Compound, Space group, System, Theory, Remark, Result
monoclinic HfO2, P21/c, "Sn on Hf's site, net spin 1 μB at charge -1 and 0 μB at charge -2", r2SCAN + one-dimensional multiphonon theory with HSE06 coupling, "one charge is never the lowest (negative U); such values missed their lab check badly, and real capture can be far faster", "direct multiphonon electron capture cross-section at room temperature, charge state -1 2.5e-16 cm²"
alpha-gallium nitride, -, "(V_Ga–B_Ga) defect complex, net magnetization 2 μB (q = -1), 1 μB (q = -2)", HSE06 + one-dimensional multiphonon theory, "from an extrapolated curve; other routes probably dominate; such values missed their lab check badly, and real capture can be far faster", "hole capture cross section by direct multiphonon emission at room temperature for the defect in charge state -2 8.8e-21 cm²; hole capture cross section by direct multiphonon emission at 150 K for the defect in charge state -2 4.4e-21 cm²; hole capture cross section by direct multiphonon emission at 450 K for the defect in charge state -2 3.4e-20 cm²; direct multiphonon rate coefficient for hole capture at room temperature into the defect with initial charge q = -2 8.9e-14 cm³/s; local Arrhenius activation energy of the cross-section for capturing a hole at charge -2, near 300 K 0.06 eV"